Simulation summary

| Crystal | Method | Remark | Result |
|---|---|---|---|
| Ta2Co on GaSb(001) | r²SCAN with HSE06 band edges | this method failed its lab check | n-type SBH 0.45 eV; p-type SBH 0.09 eV |
| P-3m1 HfS2(0001) on P4/mbm RbAlF4(100) | r²SCAN+rVV10 | - | W_sep 0.22 J/m^2; d_min (film–substrate) 3.14 Å; dipole potential step across the interface 0.21 eV |
| MoSeTe/zirconium disulfide vdW heterojunction | HSE06 with r²SCAN's spin-orbit shift | unreliable, as it has next to no gap | calculated bandgap of ZrS₂ 1.981 eV; calculated bandgap of MoSeTe 1.592 eV |
| tin (100)/disilicon dinitride oxide (100) interface | r²SCAN+rVV10 with HSE06 band edges | this method failed a lab check: a barrier's change between two metals on one substrate | n-type SBH 3.72 eV; p-type SBH 2.93 eV |